Calculated properties

Compound; System; Functional; Remark; Result
amorphous SiO2 with 4.1 OH per nm²; reaction O-H* + SiH3(NSi2H6) → O-SiH3* + disilazane, 1.45 nm² cell, gas at 10 Pa; transition-state theory on ωB97M-V//r²SCAN+rVV10; "r2SCAN+rVV10 missed its lab check on sticking probabilities; one patch of a glass that a learned potential made; the slab has a lower form"; "base-10 logarithm of the per-site net rate in s⁻¹ at 150 °C, assuming no competing reactions -1.4; base-10 logarithm of the per-site net rate in s⁻¹ at 250 °C, assuming no competing reactions -1.5; base-10 logarithm of the per-site net rate in s⁻¹ at 350 °C, assuming no competing reactions -1.6; base-10 logarithm of the per-site net rate in s⁻¹ at 450 °C, assuming no competing reactions -1.7"
pristine Ru(0001); "reaction Ta(NMe2)5 → Ta(NMe2)4* + NMe2* (Ta(NMe2)5 = pentakis(dimethylamido)tantalum) at a full inhibitor layer of acetylacetone (enol) (bound by Hacac → C5H7O2* + ½ H2; 2.5 per nm²), 1.57 nm² slab cell, gas phase at 10 Pa"; transition-state theory on r²SCAN+rVV10; "not checked against measurements; from a constrained structure, not a true saddle; the final products' energy is unknown; the inhibitors move aside, over an unknown barrier; with estimated vibrations"; "base-10 logarithm of the per-site net rate in s⁻¹ at 150 °C, assuming no competing reactions -27.2; base-10 logarithm of the per-site net rate in s⁻¹ at 250 °C, assuming no competing reactions -23.3; base-10 logarithm of the per-site net rate in s⁻¹ at 350 °C, assuming no competing reactions -20.6"
a-Si3N4 slab terminated by NH2 (4.3 nm⁻²) and NH (4.3 nm⁻²); reaction N-H* + SiH3Cl → N-SiH3* + HCl, 1.16 nm² slab cell, gas phase at 10 Pa; transition-state theory on ωB97M-V//r²SCAN+rVV10; "r2SCAN+rVV10 missed its lab check on sticking probabilities; its edge-sharing tetrahedra may be unusually reactive; one patch of a glass that a learned potential made; the adsorbed by-product has given its proton to another atom; the slab has a lower form"; "base-10 logarithm of the per-site net rate in s⁻¹ at 150 °C, assuming no competing reactions 1.2; base-10 logarithm of the per-site net rate in s⁻¹ at 250 °C, assuming no competing reactions 1.0; base-10 logarithm of the per-site net rate in s⁻¹ at 350 °C, assuming no competing reactions 0.9; base-10 logarithm of the per-site net rate in s⁻¹ at 450 °C, assuming no competing reactions 0.8"
pristine W(110); "reaction Si(nPr)(OMe)3 → C6H15O3Si* + H* (by C-H scission; Si(nPr)(OMe)3 = trimethoxy(propyl)silane), 1.13 nm² slab cell, gas phase at 10 Pa"; transition-state theory on rev-vdW-DF2//r²SCAN+rVV10; "this method missed its lab check on sticking probabilities; other bonds change too; the adsorbed molecule has a nearly broken bond; with estimated vibrations"; "base-10 logarithm of the per-site net rate in s⁻¹ at 150 °C, assuming no competing reactions 4.3; base-10 logarithm of the per-site net rate in s⁻¹ at 250 °C, assuming no competing reactions 4.3; base-10 logarithm of the per-site net rate in s⁻¹ at 350 °C, assuming no competing reactions 4.2; base-10 logarithm of the per-site net rate in s⁻¹ at 450 °C, assuming no competing reactions 4.2"
amorphous Al2O3 with 7.2 OH per 100 Å² of surface; "reaction O-H* + AlMe3 → O-AlMe2* + CH4 (AlMe3 = trimethylaluminium) at a full inhibitor layer of bis(dimethylamino)dimethylsilane (bound by SiMe2(NMe2)2 + H* → SiC4H12N* + C2H7N; 1.8 per nm²), less one molecule per cell,, 1.11 nm² slab cell, gas phase at 10 Pa"; transition-state theory on rev-vdW-DF2//r²SCAN+rVV10; "not checked against measurements; one patch of a glass that a learned potential made; the slab has a lower form; with estimated vibrations"; "base-10 logarithm of the per-site net rate in s⁻¹ at 150 °C, assuming no competing reactions 4.1; base-10 logarithm of the per-site net rate in s⁻¹ at 250 °C, assuming no competing reactions 4.4; base-10 logarithm of the per-site net rate in s⁻¹ at 350 °C, assuming no competing reactions 4.1"
amorphous HfO2 with 6.7 OH per 100 Å² of surface; "reaction O-[C4H12NSi]* + Hf(MeCp)2Me2 → O-Hf(MeCp)2Me* + [C4H12NSi]Me (Hf(MeCp)2Me2 = dimethylbis(methylcyclopentadienyl)hafnium) at a full inhibitor layer of bis(dimethylamino)dimethylsilane (bound by SiMe2(NMe2)2 + H* → SiC4H12N* + C2H7N; 1.7 per nm²), 1.19 nm² slab cell, gas phase at 10 Pa"; transition-state theory on optB88-vdW//r²SCAN+rVV10; "not checked against measurements; crowded by its periodic images; from a constrained structure, not a true saddle; one patch of a glass that a learned potential made; other bonds change too; the final products' energy is unknown; with estimated vibrations"; "base-10 logarithm of the per-site net rate in s⁻¹ at 150 °C, assuming no competing reactions -37.4; base-10 logarithm of the per-site net rate in s⁻¹ at 250 °C, assuming no competing reactions -30.9; base-10 logarithm of the per-site net rate in s⁻¹ at 350 °C, assuming no competing reactions -26.4"
bare TiN(100); "reaction [C2H3O2]* + Mo(C6H6)2 → [C2H3O2]Mo(C6H6)* + C6H6 at a full inhibitor layer of acetic acid (bound by AcOH → C2H3O2* + ½ H2; 5.6 per nm²), less one molecule per cell,, 1.78 nm² cell, gas at 10 Pa"; transition-state theory on optB88-vdW//r²SCAN+rVV10; "not checked against measurements; a structure isn't fully relaxed; from a constrained structure, not a true saddle; its electronic state is in doubt; with estimated vibrations"; "base-10 logarithm of the per-site net rate in s⁻¹ at 150 °C, assuming no competing reactions -28.1; base-10 logarithm of the per-site net rate in s⁻¹ at 250 °C, assuming no competing reactions -22.0; base-10 logarithm of the per-site net rate in s⁻¹ at 350 °C, assuming no competing reactions -18.4"
pristine Cu(111); "reaction HfCp(NMe2)3 → C11H22HfN3* + H* (by C-H scission; HfCp(NMe2)3 = (cyclopentadienyl)tris(dimethylamido)hafnium) at a full inhibitor layer of benzenethiol (bound by PhSH → C6H5S* + ½ H2; 5.4 per nm²), less one molecule per cell,, 1.48 nm² slab cell, gas phase at 10 Pa"; transition-state theory on rev-vdW-DF2//r²SCAN+rVV10; "not checked against measurements; a higher saddle may lie on the way; a product has no bond to the surface, and might desorb; a surface atom is drawn up, over an unknown barrier; an unconfirmed saddle; with estimated vibrations"; "base-10 logarithm of the per-site net rate in s⁻¹ at 150 °C, assuming no competing reactions -29.9; base-10 logarithm of the per-site net rate in s⁻¹ at 250 °C, assuming no competing reactions -24.7; base-10 logarithm of the per-site net rate in s⁻¹ at 350 °C, assuming no competing reactions -21.1"